Crystal, Symmetry, System, Method, Remark, Result
hexagonal germanium dioxide, -, Ga-for-Ge substitution, DD-RSH-CAM, this method missed its lab check on levels, classical CC-diagram barrier to nonradiative electron trapping by a defect of charge 0 1.56 eV
aqueous-phase complexation reaction WO(OH)3(H2O)2 + C3H4O4 ⇌ WO(C3H2O4)(OH)(H2O)2 + 2 H2O, -, "ligand, in any protonation state: malonate", r²SCAN-D4/SMD//B3LYP-D4 with 12 explicit outer waters, "not checked against measurements, and ωB97M-V/SMD's mean absolute error on binding constants is 2.5 log units", log K at 25 °C 5.0
dissociation of adsorbed Si3H8 into adsorbed SiH3SiH2SiH2 and adsorbed H on the Si-terminated (011) surface of MnP-type RhSi (b < a < c setting) precovered with 10.1 F per nm², -, supercell area of 1.58 nm², rev-vdW-DF2, "this method missed its lab check on clean surfaces' barriers; the surface itself rearranges; the layer rearranges into a lower form than its reference; the layer has a lower arrangement that the search missed; counts from the reactant's rearranged layer; may include a further rebuilding of the surface; a lower path, on which other bonds change too, may exist; the barrier may be too low, as DFT didn't follow the whole path; DFT didn't follow the whole path", E_a from the adsorbed reactant 0.21 eV
missing Si atom close to the Si3N4/Si(001) heterointerface, -, "Si side of interface 1, 2.5 Å in, site bound to 4 Si", HSE06, one site in one model; includes a wider rearrangement of the stack; the carrier is trapped on other atoms nearby; its rebonding leaves an atom further out short of a bond; not converged with the cell's size; this method missed its lab check, "defect level for the vertical transition from charge +1 to 0, measured from the silicon valence band edge 0.77 eV; Franck-Condon shift in the final state of the +1 → 0 charge transition 0.34 eV; configuration-coordinate difference ΔQ between the +1 and 0 charge states 2.8 amu^½ Å"
HfF4(-111) surface, -, "reaction Hf(C2H5)3* + F* + C2H6(g) → Hf(C2H5)4* + HF(g) at a top Hf atom (originally bonded to 6 F), 1.78 nm² supercell", HSE06-D3(BJ)//r²SCAN+rVV10, not checked against measurements, ΔE of ligand uptake 2.90 eV
"hydrogen interstitial defect in a-Sn-Zn-O, Sn/Zn = 1/1", -, "charge state -1, present as –OH, cation shell of O: Zn (2.02 Å), Sn (2.16 Å), Zn (2.18 Å), second O neighbor of H at 1.73 Å", r²SCAN, a learned potential made the glass; this method's wavenumbers just missed their lab check, harmonic wavenumber of the O–H stretching mode 3227 1/cm; bond length d(O-H) 0.988 angstrom; Bader charge of the hydrogen atom 0.62 e
nickel disilicide, Fm-3m, "random distribution of W on the Ni sublattice, 5.8 defects per 100 lattice sites, i.e. 17% of the Ni sublattice", r²SCAN on PBEsol geometries, -, approximate percentage of the projected density of states at E_F on Ni atoms 46 %; approximate percentage of the projected density of states at E_F on Si atoms 29 %; approximate percentage of the projected density of states at E_F on W atoms 25 %
NH2-terminated α-cristobalite SiO2(101) (4.9 groups per nm²), -, "reaction N-H* + ZrCp(NMe2)3 → N-Zr(C5H5)(NMe2)2* + HNMe2 (first ligand exchange), cell area 1.63 nm²", HSE06-D3(BJ)//r²SCAN+rVV10, "the surface is metastable, as it has a lower form", "E_LUMO − E_vac of the slab after reaction, with any gaseous byproduct removed -0.81 eV"
"the aqueous cleavage of the Si-O bond of Si(OH)-O at a corner of the cube Si8O12, whose other corners bear H (a cluster model of SiO2) by HF", -, "3 further explicit waters, etchant at 1 mol/L, associative path", ωB97M-V/SMD//B3LYP-D4, this method missed its lab check, "ΔG(separated reactants → reactant complex) at 25 °C 24.6 kJ/mol; activation free energy ΔG‡ from the isolated reactants to TS1 at 25 °C (H transfer with formation of the Si-F bond) 60.1 kJ/mol; Gibbs free energy of the intermediate (adduct) relative to the separated reactants at 25 °C 57.9 kJ/mol; Gibbs free energy of TS2 (Si–O bond cleavage with 2 H transfers) relative to the separated reactants at 25 °C 62.2 kJ/mol; relative Gibbs energy of the post-reaction complex (25 °C, separated reactants as zero) 10.2 kJ/mol"
amorphous In-Ga-Zn oxide (In:Ga:Zn = 10:1:1), -, "In atom (bonded to 5 O; 3.40 Å from the defect) at an O vacancy with one H 2.6 Å away (charge -1; as H on metal; the missing O was bonded to 3 In; the metals nearest to the vacant site are In at 1.9 Å, In at 2.2 Å, In at 2.3 Å, In at 2.9 Å and Zn at 3.2 Å)", r²SCAN, "not checked against measurements; a learned potential made the glass; it may ionize in a larger cell; metals trap two of the electrons, and in HSE06 such forms are almost never as stable as charge +1; without the cell's charged background, about 0.2 eV higher per unit of positive charge; with the core hole its sign may differ", initial-state In 1s core-level shift (CLS) from the mean In binding energy in the defect-free film 0.22 eV; initial-state In 1s core-level binding energy shift relative to the same atom in the defect-free structure 0.09 eV
cubic scandium oxide, Ia-3, "N-for-O substitution, spin-polarized, total moment 1 μB at charge state +4 and 2 μB at charge state +3, not the lowest-energy structure but a metastable one at charge state +4", DD-r²SCAN + one-dimensional multiphonon theory with HSE06 coupling, "may be a broken-symmetry spin state; one charge is never the lowest (negative U); an unsure charge correction; the carrier changes its orbital on the way; from an extrapolated curve; the repulsion is overstated; such values missed their lab check badly, and real capture can be far faster", "direct non-radiative multiphonon capture cross-section for holes at 300 K, defect initially in charge state +3 1.7e-22 cm²"
"fluorinated wurtzite ZnO(0001), with 5.6 bridging F per nm²", -, "surface Zn atom (bonded to 3 O and F; 1.2 Å below the adsorbate-free surface's top heavy atom; one of 4 alike) beside reacted acetic acid (split into C2H3O2 (on Zn) and H (on F)), adsorbate coverage of 0.92 per nm²", PBEsol ΔSCF on r²SCAN+rVV10 geometries, "its lab check passed, but had no case like this; the slab has an unscreened polarization field; the slab's own field lowers the top's lines by roughly 0.2 eV against the substrate's; its calibration, in a metal, may not carry over; other products may be lower", "Zn 2p3/2 BE (vs. E_vac of the adsorbate-free surface, one-point calibration to experiment) 1027.09 eV"
"aqueous conversion of [Ni(NH2OH)(OH)(H2O)4]⁺ (octahedral, triplet, ligand bound by 1 amine N, protonated at O on N) to [Ni(NH2O)(H2O)5]⁺ (octahedral, triplet, ligand bound by 1 amine N)", -, "balanced by liquid water; ligand, in any protonation state: hydroxylamine", r²SCAN-D4/SMD//B3LYP-D4 with no outer waters, not checked against measurements, standard Gibbs energy difference (products − reactants) at 25 °C 22.1 kJ/mol
antipolar o-Hf0.5Zr0.5O2 (Pbca) with 3.12% Sr cation substitution compensated by 1.56% vacancies on the O sublattice, -, "Zr16Hf15SrO63 SQS supercell, one configuration, matched to the polar phase's (001) plane at -2% biaxial strain, own lowest-energy orientation", HSE06 on r²SCAN+rVV10 geometries, not checked against measurements, "offset of the highest occupied level from that of the polar Pca2_1 film, aligned at the anions -0.13 eV; E_CBM − E_CBM(polar Pca21 film), aligned at the anions 0.17 eV"
monoclinic HfO2, P21/c, "Si on Hf's site next to Ti on Hf's site, charge -1, spin 1/2, about C1 symmetry, nucleus: Si with 4 O at 1.65 to 1.73 Å and 1 Ti at 2.83 Å, part of the defect, 2.83 Å from the atom with the most spin", HSE06, the isotropic part lacks core polarization, ²⁹Si Fermi contact term -6.61 MHz; silicon-29 dipolar hyperfine coupling constant (A∥ − A_iso)/2 -0.62 MHz
HF(ads) on F-precovered Rh(111) with an F areal density of 11.9 × 10^14 cm⁻², -, supercell area of 1.01 nm², rev-vdW-DF2, an adsorbed state may be short-lived, Bader net charge Q_ads 0.08 e; work-function difference between the surface with and without the adsorbate -0.08 eV; highest harmonic vibrational frequency of the adsorbate 1887 1/cm